At the HSE06 level, Sr2WO5 [Pnma] shows a mean atomic volume of 16.4 Å3/atom.

According to r²SCAN, AlC2V3 [#194] has a mean atomic volume of 10.9 Å3/atom.

At the r²SCAN level, CS3Sc4 [#139] shows a mean atomic volume of 16.6 Å3/atom.

According to r²SCAN, CGeTiV [#164] has a mean atomic volume of 12.5 Å3/atom.

According to r²SCAN, Mn4NdO12SmSr2 [#8] has a mean atomic volume of 11.2 Å3/atom.

At the r²SCAN+rVV10 level, KPRu [#129] shows a mean atomic volume of 27.1 Å3/atom.

At the r²SCAN level, AsCl4Cs [#4] shows a mean atomic volume of 33.7 Å3/atom.

At the r²SCAN+rVV10 level, Ba2GaLiS4 [#11] shows a mean atomic volume of 24.7 Å3/atom.